First-principles data

SnSiP in P-3m1
functional: optB86b-vdW
density: 4.37 g/cm³
energy above competing phases: 44 meV/atom
states at Fermi level: 0.33 per eV per atom

GaLaGe7 in Amm2
functional: r2SCAN
volume: 23 Å³/atom

KBaAs in P63/mmc
functional: r²SCAN+rVV10
volume: 33 Å³/atom

NdTaO4 (neodymium orthotantalate) in C2/c
functional: HSE06
remark: 4f levels left out
calculated band gap: 5.7 eV

InYLi2O4 in I-4m2
functional: DD-r²SCANH with spin-orbit coupling
excess of the least direct gap over the band gap by DD-r2SCANH: 0.62 eV

TaHf2Te2 in I4/mmm
functional: r²SCAN+rVV10
formation energy: -0.6 eV/atom

SbPoCl in P63mc
functional: HSE06 with spin-orbit coupling
Rashba coefficient of the valence edge in HSE06: 3.33 eV Å
overall share of the conduction edge's spins on one axis in HSE06: 52 %
excess of the least direct gap over the band gap with spin-orbit coupling in HSE06: 0.01 eV
overall share of the valence edge's spins on one axis in HSE06: 50 %
valley splitting of the valence edge in HSE06: 0.000 meV

Nb3Hf3H in Pmm2
functional: r2SCAN
energy above competing phases: 69 meV/atom
states at Fermi level: 1.11 per eV per atom

ZnBePt in Cmcm, compare: mixture
functional: BEEF-vdW against the same mixture
energy in BEEF-vdW above the mixture of its competing phases: 44 meV per atom

AgGaGeSe4 in I-4
functional: r²SCAN+rVV10
volume: 25 Å³/atom

cubic dirubidium telluride
functional: r2SCAN
magnetic moment: 0.0 μB/atom

Cu2MgGeSe4 in Pc
functional: r²SCAN+rVV10
volume: 22 Å³/atom